Crystal, Space group, Case, Functional, Remark, Result
Ga2AsBi, I-42d, -, PBEsol+D3(BJ), -, calculated gap between filled and empty levels 0.000 eV
MgZn7O8, I-42m, "N_O (next to 4 Zn), 1 in 16", HSE06, -, calculated gap between filled and empty levels 0.000 eV
TiVO4, P-1, -, HSE06, -, calculated gap between filled and empty levels 2.710 eV; largest spin moment on one atom 0.782 μB
Cd4SSe2Te, Amm2, "neutral Te interstitial, 32-atom cell", LDA, -, calculated gap between filled and empty levels 0.000 eV
InGa6P3Sb4, Cm, "In_i⁰, 42-atom cell", HSE06, -, calculated gap between filled and empty levels 0.000 eV
Ba2LaRuO6, R-3, "neutral Ba vacancy, 30-atom cell", LC-ωPBE, not the ground state, calculated gap between filled and empty levels 4.774 eV; net spin moment of the cell 7 μB; largest spin moment on one atom 1.991 μB
Sn3GeSi8, P3m1, "neutral Si vacancy (site 3 of 8), 48-atom cell", HSE06, "doubtful: the moment doesn't fit the electron count, so bands are partly filled on this k-mesh", calculated gap between filled and empty levels 0.000 eV; net spin moment of the cell 1.5 μB; largest spin moment on one atom 0.268 μB
KNaAl2Ge2, P4mm, -, r2SCAN, -, calculated gap between filled and empty levels 0.000 eV
InGa6As5Sb2, Imm2, -, r2SCAN+rVV10+SOC, -, calculated gap between filled and empty levels 0.114 eV
Rb2ThAg2Se4, C2/m, "Sb_Se (4-fold site), 12.5% Sb", HSE06, -, calculated gap between filled and empty levels 0.000 eV
BaRh2F12, P-1, "V_F⁰ (site 5 of 6), 30-atom cell", PBE0-1/3, -, calculated gap between filled and empty levels 2.711 eV; net spin moment of the cell 7 μB; largest spin moment on one atom 1.184 μB
In2Ga8P5Sb5, Cm, "V_Sb⁰ (site 1 of 5), 40-atom cell", r2SCAN, -, calculated gap between filled and empty levels 0.000 eV